{"formula": "AmP", "sg": "Fm-3m", "case": "(110) surface, 10.0 Å film", "xc": "PBEsol", "magnetic moment per atom [μB/atom]": 3.0}
{"formula": "Pd4NiCoFe4Mn2", "sg": "Pmm2, no. 25", "xc": "HSE06", "magnetic moment per atom [μB/atom]": 2.1}
{"formula": "Cu5Co2(100) slab", "sg": "C2/m, no. 12", "case": "8.2 Å film", "xc": "HSE06", "magnetic moment per atom [μB/atom]": 0.6}
{"formula": "Co3ZrHf2(110) slab", "sg": "P4/mmm, no. 123", "case": "8.8 Å film", "xc": "rVV10", "remark": "doubtful", "magnetic moment per atom [μB/atom]": 0.1}
{"formula": "PtCo2(110) slab", "sg": "I4/mmm, no. 139", "case": "9.3 Å film", "xc": "BEEF-vdW", "magnetic moment per atom [μB/atom]": 1.3}
{"formula": "FeTaSi(100) slab", "sg": "Pnma, no. 62", "case": "6.1 Å film", "xc": "r2SCAN", "magnetic moment per atom [μB/atom]": 0.8}
{"formula": "Ru2ScKO6(100) slab", "sg": "Imm2, no. 44", "case": "5.6 Å film", "xc": "BEEF-vdW", "magnetic moment per atom [μB/atom]": 0.4}
{"formula": "Cr12FeRu2", "sg": "I4/m", "xc": "PBEsol", "magnetic moment per atom [μB/atom]": 0.1}
{"formula": "Cu2Ni12PtAl", "sg": "I4/mmm, no. 139", "xc": "HISS", "magnetic moment per atom [μB/atom]": 0.7}
{"formula": "MnCr2V", "sg": "F-43m, no. 216", "xc": "rMS-RPBEl", "remark": "doubtful", "magnetic moment per atom [μB/atom]": 0.0}
{"formula": "FeCd4OSe4(100) slab", "sg": "I-4, no. 82", "case": "18.1 Å film", "xc": "r2SCAN", "magnetic moment per atom [μB/atom]": 0.4}
{"formula": "Ni3Rh(111) slab", "sg": "Pm-3m, no. 221", "case": "8.2 Å film", "xc": "HSEsol", "magnetic moment per atom [μB/atom]": 1.0}
{"formula": "Ce2Br5(001) slab", "sg": "P2_1/m, no. 11", "case": "13.4 Å film", "xc": "PBEsol+SOC", "magnetic moment per atom [μB/atom]": 0.4}
{"formula": "GaNiF6(10-10) slab", "sg": "R-3, no. 148", "case": "4.2 Å film", "xc": "HSE06", "magnetic moment per atom [μB/atom]": 0.3}
{"formula": "Ru2Ag3LiO6(010) slab", "sg": "C2/m, no. 12", "case": "4.4 Å film", "xc": "HSE06", "magnetic moment per atom [μB/atom]": 0.2}
{"formula": "BaUTe4", "sg": "C2/m", "case": "(110) surface, 11.1 Å film", "xc": "PBEsol", "magnetic moment per atom [μB/atom]": 0.3}